DFT results

formula  symmetry  case  functional  surface energy σ [J/m^2]
Tl2InAlP4  I-4  (101) surface  r2SCAN+rVV10  0.77
KGaTiO4 (112)  No. 82  -  r²SCAN  0.83